Calculated properties

clean Si(111)-2×2 with adatoms, band of the antisymmetric Si-H stretch of SiH2 bonded to two Si (one mode per cell) at the reacting site after the step Si2H6(g) → Si2H5* + H* (at an adatom and the nearest rest atom (bare Si and bare Si)), 1.5 nm² surface cell by rev-vdW-DF2 (remark: not checked against measurements; the product may have lower forms) => infrared intensity (per cell, field normal to the surface) 0.8 km/mol
α-cristobalite SiO₂(101) with a single-silanol density of 4.9 nm⁻², band of the Si-O stretch of OH bonded to Si (mixed with the bend of OH bonded to Si; motion of the slab's own bonds; 4 modes per cell) at the reacting site before the step O-H* + HfCp(NMe2)3 → O-Hf(C5H5)(NMe2)2* + HNMe2, 1.6 nm² surface cell by r²SCAN+rVV10 (remark: not checked against measurements) => infrared intensity (per cell, field normal to the surface) 470 km/mol